{"compound": "clean Ru(0001) surface", "system": "band of the bend of SiH bonded to three Ru (2 modes per cell) at the reacting site before the step SiH2* → SiH* + H* (earlier: SiH4 dissociates at its bond to H, then the fragment gives H to the face), 1.0 nm² supercell", "method": "rev-vdW-DF2", "remark": "such values missed their lab check in r2SCAN+rVV10; one H had left the Si atom beforehand, which the equation doesn't show", "ω_harm (intensity-weighted mean) [1/cm]": 478}
{"compound": "individual B atom on a defect-free, free-standing trigonal prismatic (1H) WSe2 monolayer", "method": "rev-vdW-DF2 on r2SCAN+rVV10 geometries", "remark": "r2SCAN+rVV10 missed the one such barrier measured; bonds of the sheet break open; a lower site may be missing; the top is no saddle, but the path's highest minimum; a trap on the path costs more to leave; only between two bound sites, not for getting free; partly strain, at r2SCAN+rVV10's lattice constant", "barrier to cross the sheet from the site where it first adsorbs [eV]": 0.00}
{"compound": "elementary step HCHO* → HCO* + H* on EtCp-covered Mo(110) (2.3 EtCp nm⁻²)", "system": "1.75 nm² surface supercell", "method": "rev-vdW-DF2", "remark": "this method missed its lab check on clean surfaces' barriers; the clean surface's cell may differ in width", "transition-state energy relative to that on the clean surface, both referenced to the gas phase [eV]": 0.31}
{"compound": "RhF3* on Al/Rh-terminated RhAl(110) precovered with 7.9 C*/nm²", "system": "1.01 nm² surface supercell", "method": "rev-vdW-DF2", "remark": "this method missed its lab check on clean surfaces; the surface itself rearranges; a bond is so stretched that an adsorbate may be little more than its pieces; the layer rearranges into a lower form than its reference; an adsorbed state may be short-lived; may include a further rebuilding of the surface; the layer is metastable", "E_ads (negative if bound) [eV]": -8.52}
{"compound": "conversion of one W(CO)6(g) with 18 HCHO(g) to W(s), releasing 6 C2H6(g) and 12 CO2(g)", "method": "rev-vdW-DF2", "remark": "this method missed its lab check, putting depositions too far uphill", "ΔE_elec of reaction [eV]": -25.53, "reaction free energy ΔG(T = 200 °C, pi = 1 bar for each gas) [eV]": -21.81, "reaction free energy ΔG(T = 300 °C, pi = 1 bar for each gas) [eV]": -21.29, "reaction free energy ΔG(T = 400 °C, pi = 1 bar for each gas) [eV]": -20.77}
{"compound": "cubic nickel", "space_group": "Fm-3m, #225", "system": "P–vacancy complex, ferromagnetic, P with 12 Ni neighbors", "method": "RPBE", "nearest P–Ni separation [Å]": 2.49, "distance from P to the nearest ideal Ni lattice site (vacant) [Å]": 0.00}
{"compound": "m-hafnium oxide", "system": "Se(O) center, charge +3, spin 1/2, on the O site with 3 Hf at a mean 2.08 Å, about C1 symmetry, nucleus: O with 4 Hf at 2.11 to 2.27 Å, 2.89 Å from the atom with the most spin", "method": "HSE06", "remark": "this charge is never the stable one", "smallest-magnitude principal value of the ¹⁷O hyperfine tensor [MHz]": -5.00, "¹⁷O HFC principal value Aii (second largest in magnitude) [MHz]": -5.07, "¹⁷O principal hyperfine coupling constant (largest in magnitude) [MHz]": -14.2, "core correction A1c to the ¹⁷O Fermi-contact hyperfine coupling [MHz]": 2.27}
{"compound": "amorphous InZnO_x (In/Zn = 2/1)", "system": "In atom (bonded to 5 O; to 6 O without the defect; 2.15 Å from the defect) at an O vacancy (charge +2; the missing O was bonded to 2 In and 1 Zn; nearest metals Zn at 1.5 Å, In at 2.1 Å, Zn at 2.7 Å, In at 2.9 Å and Zn at 3.1 Å)", "method": "LAK on r2SCAN geometries", "remark": "such values missed their lab check, which had only other elements; a learned potential made the glass", "indium-115 quadrupolar coupling C_Q [MHz]": -239}
{"compound": "bare tetragonal SrTiO3(001), SrO-ended", "system": "ordered monolayer of the thiol C10H5F17S (R-SH → RS* + H*, R = 1H,1H,2H,2H-perfluorodecyl, H* on a surface anion), coverage 2.2 molecules nm⁻², 2 per surface cell", "method": "optB88-vdW on rev-vdW-DF2 geometries", "remark": "this kind of calculation missed its lab check; such changes were mostly too negative", "ΔΦ (vacuum level shift, no band bending) [eV]": 1.87}
{"compound": "an extra Ga atom in amorphous HfO2", "system": "mean over cells' lowest sites", "method": "PBEsol on r2SCAN geometries", "remark": "not checked against measurements; a learned potential made the glass; charge or spin leaves the guest in some cells; this method may prefer other sites", "(+/0) level relative to the valence band maximum [eV]": 3.23}
{"compound": "parallel bilayer of H-WTe2 on GaS in AbbA CaC stacking", "system": "stacking written from the bottom layer up, anion sites capitalized, lattice mismatch fully accommodated by strain", "method": "LDA", "remark": "not checked against measurements", "energy relative to AbbA BcB stacking [meV per unit cell]": -18.9, "distance from the top atomic plane of the lower layer to the bottom atomic plane of the upper layer [Å]": 3.142, "out-of-plane potential difference (top minus bottom, in vacuum) [mV]": 64.6, "interlayer shear frequency ωS in the rigid-layer model [1/cm]": 18.5, "wavenumber of the rigid-layer breathing mode [1/cm]": 27.3}
{"compound": "cubic aluminum", "space_group": "Fm-3m, #225", "system": "Cu solute atom at the (111) surface, fcc-site adsorption of atomic Cu on the terrace, line density 1 per 8.5 Å of step, non-reconstructed (332) vicinal face with close-packed B steps (triangular risers), 13.1 Å terrace width", "method": "PBEsol", "remark": "not checked against measurements; on a coarse k-mesh", "energy relative to the most stable adatom site on the terrace [eV]": 0.00}
{"compound": "an O vacancy with added H near the interface of amorphous ZrO2 on amorphous Al2O3", "system": "1.9 Å into the amorphous Al2O3 from interface 1", "method": "TASK", "remark": "one site in one model; shallow levels aren't counted; the passivant doesn't stay bonded at the defect; includes a wider rearrangement of the stack", "equilibrium charge state for EF = E_VBM of a-ZrO2 [e]": 3, "stable charge state at the CBM of amorphous ZrO2 [e]": 1}
{"compound": "4H-silicon carbide", "system": "Ir(i) center, 4H polytype, charge +2, spin 1/2, about Cs symmetry, nucleus: Ir with 6 C at 2.17 to 2.36 Å and 5 Si at 2.18 to 2.63 Å, part of the defect and with the most spin", "method": "DD-PBE0 on HSE06 geometries", "remark": "transition-metal guests' couplings missed their lab check; this charge is never the stable one; sensitive to the k-mesh; much of the isotropic part may be the PAW potential's error; the PAW potential made test molecules' isotropic parts too large; the orbital term is left out, and may be large; the isotropic part lacks core polarization", "¹⁹³Ir isotropic hyperfine coupling constant A_iso [MHz]": -37.4}
{"compound": "MoN", "space_group": "Pnma", "system": "Cr migration by the vacancy mechanism, on Mo's site, paired with a vacancy of Mo, axes b < c < a", "method": "PBEsol on r2SCAN geometries", "remark": "not checked against measurements; the perfect host can distort, which makes this less sure; activation energies built on it missed their lab check", "energy barrier for migration parallel to [010] [eV]": 2.54, "in-plane (100) migration barrier, upper bound [eV]": 2.88, "upper bound on the migration barrier for three-dimensional diffusion [eV]": 3.32, "peak energy of the highest impurity–vacancy exchange step, measured from the most strongly bound impurity–vacancy pair [eV]": 2.05}
{"compound": "β-gallium oxide", "system": "C(O)-Cl(O) pair, charge 0, spin 1/2, on the O site with 3 Ga at a mean 1.91 Å and the O site with 4 Ga at a mean 2.01 Å, about Cs symmetry, nucleus: C with 4 Ga at 1.91 to 2.19 Å, part of the defect and with the most spin", "method": "PBEsol on HSE06 geometries", "remark": "this charge is never the stable one", "isotropic ¹³C hyperfine coupling constant [MHz]": 47.7, "b(¹³C) (where A∥ = a + 2b) [MHz]": 53.0, "spin-up minus spin-down electron count in the atom's Voronoi cell [electrons]": 0.603}
{"compound": "SiH4* on Si-precovered Ni-terminated δ-Ni2Si(100) (cell axes ordered b < a < c, 13.4 Si per nm²)", "system": "1.05 nm² surface supercell", "method": "rev-vdW-DF2", "remark": "this method missed its lab check on clean surfaces", "E_ads (negative if bound) [eV]": -0.29}
{"compound": "F/Ge(100)-(2×1) with F-Ge-Ge-F dimers", "system": "etch step (*Ge)2(*GeF)GeF + HCl(g) → (*Ge)2GeClF + *GeHF (HCl breaking the Ge-Ge dimer bond), 1.28 nm² supercell", "method": "transition-state theory on RPBE//r2SCAN+rVV10", "remark": "r2SCAN+rVV10 missed its lab check on barriers", "log base 10 of the number of barrier crossings per second per open site from the gas at 25 °C and 1 Torr": -16.9, "log base 10 of the number of barrier crossings per second per open site from the gas at 250 °C and 1 Torr": -8.2, "log base 10 of the number of barrier crossings per second per open site from the gas at 600 °C and 1 Torr": -3.5}
{"compound": "4-atom gold nucleus on the surface of monolayer MoSe2", "system": "most stable configuration found, no reaction with the surface", "method": "PBEsol", "remark": "the same calculation in r2SCAN+rVV10 missed its lab check", "average adatom–adatom binding energy per atom of the cluster, isolated-adatom reference (positive = attractive) [eV]": 1.20, "detachment energy of one atom to an isolated adatom [eV]": 1.94, "ΔE per atom relative to bulk metal [eV]": 1.42, "mean adsorption energy per atom relative to free atoms (positive = exothermic) [eV]": 2.31, "fragmentation energy into adsorbed clusters of 2 and 2 atoms [eV]": 1.34}
{"compound": "antipolar Pbca-Hf0.5Zr0.5O2 with 12.5% of the host cations replaced by lanthanum and 3.12% of the oxygen sites left vacant to compensate", "system": "εxx = εyy = 0% referred to the polar phase's (111) plane, this phase's own lowest-energy orientation, one SQS realization, Hf14Zr14La4O62", "method": "r2SCAN+rVV10", "cell volume divided by the number of cation sites [Å^3]": 34.73, "half the trace of the in-plane stress tensor (tensile positive) [GPa]": 0.5}
{"compound": "ZnTe (F-43m) with I replacing 1.56% of the Te atoms (2.8×10²⁰ cm⁻³)", "system": "periodically repeated neutral impurity, at the pure host's r2SCAN+rVV10 lattice constants, SOC not included", "method": "r2SCAN", "remark": "not checked against measurements", "rms electron–impurity matrix element times supercell volume at momentum transfer 0.90 Å⁻¹, 0.42 eV from the band edge [eV Å³]": 100}
{"compound": "θ-alumina", "system": "Ga(Al)-N(O) pair, energetically preferred configuration in each charge state", "method": "HSE06", "remark": "not checked against measurements", "variation in defect formation energy with Fermi level at the top of the valence band, charge state +1, isotropic volume change of -1.5% [meV]": 118, "variation in defect formation energy with Fermi level at the top of the valence band, charge state +1, isotropic volume change of +1.5% [meV]": -115, "formation enthalpy change of the defect in charge state +1 with -2% equibiaxial strain in the (001) plane, Fermi energy at the valence-band edge [meV]": 537, "formation enthalpy change of the defect in charge state +1 with +2% equibiaxial strain in the (001) plane, Fermi energy at the valence-band edge [meV]": -515, "strain-induced shift in formation energy for charge state q = +1 with EF at the valence band maximum, uniaxial stress along [100], ε = -1% [meV]": 146, "strain-induced shift in formation energy for charge state q = +1 with EF at the valence band maximum, uniaxial stress along [100], ε = +1% [meV]": -143}
{"compound": "antipolar orthorhombic (Pbca) HfO2 with Al on 6.25% of the cation sites and Ta on 6.25% of the cation sites", "system": "clamped to the polar phase's (001) plane at 0% biaxial strain, in its own lowest orientation, one quasi-random Hf28Al2Ta2O64 cell", "method": "HSE06 on r2SCAN+rVV10 geometries", "remark": "not checked against measurements", "energy relative to the polar o-phase (Pca2_1) film [meV per formula unit]": 13.8}
{"compound": "gas-phase protolysis Ti(N(CH3)2)2Cl2 + CH3OH → Ti(N(CH3)2)2(CH3O)Cl + HCl", "method": "transition-state theory with Eckart tunneling on ωB97M-V//ωB97X-D3(BJ)", "remark": "this method missed its lab check on rates", "log10 of the high-pressure-limit rate constant (cm³ molecule⁻¹ s⁻¹) at 100 °C": -17.2, "log10 of the high-pressure-limit rate constant (cm³ molecule⁻¹ s⁻¹) at 200 °C": -16.7, "log10 of the high-pressure-limit rate constant (cm³ molecule⁻¹ s⁻¹) at 300 °C": -16.4, "log10 of the high-pressure-limit rate constant (cm³ molecule⁻¹ s⁻¹) at 400 °C": -16.1}